Calculated properties

[RPBE] diffusion of the pair of substitutional P and a vacancy on Si sites along the coincidence interface of tetragonal MoSi2(110) with Si-terminated 3C-SiC(111), lattices matched 4:9 by surface cells, in-plane rotation 0.1°, SiC lattice strained to fit by -2% and -2.3% (remark: the same calculation in r2SCAN missed its lab check; an idealized interface): segregation energy of the defect from the MoSi₂ lattice interior (negative = trapped at the boundary) = -0.81 eV
[r²SCAN] diffusion of the pair of substitutional Ta and a vacancy on Si sites along the (114)[1-10] symmetric tilt grain boundary in C11b MoSi2 (remark: not checked against measurements; may be too low, as the bulk's cell is small): segregation energy of the defect from the MoSi₂ lattice interior (negative = trapped at the boundary) = -4.02 eV
[RPBE] diffusion of the pair of substitutional Ta and a vacancy on Si sites along the coincidence interface of tetragonal MoSi2(110) with Ti-terminated TiN(111), matched at 4:9 surface cells, rotated by 0.1°, TiN strained by 0.9% and 0.6% (remark: the same calculation in r2SCAN missed its lab check; an idealized interface; may be too low, as the bulk's cell is small): segregation energy of the defect from the MoSi₂ lattice interior (negative = trapped at the boundary) = -1.23 eV
[r²SCAN] diffusion of the pair of substitutional S and a vacancy on Si sites along the coincidence interface of tetragonal MoSi2(110) with Ru(0001), matched at 7:19 surface cells, rotated by 4.2°, Ru strained by 1.6% and 1.3% (remark: this method missed its lab check; an idealized interface): segregation energy of the defect from the MoSi₂ lattice interior (negative = trapped at the boundary) = -1.00 eV
[RPBE] diffusion of the Mo self-interstitial along the coincidence interface of tetragonal MoSi2(110) with bcc Ta(110), CSL-type match of 3:7 surface cells, in-plane rotation 24.7°, Ta strain 1.4% and -3.1% (remark: the same calculation in r2SCAN missed its lab check; an idealized interface; metastable, as the host can rebuild around the defect; the defect's lowest form includes an antisite, and might come apart): segregation energy of the defect from the MoSi₂ lattice interior (negative = trapped at the boundary) = -3.02 eV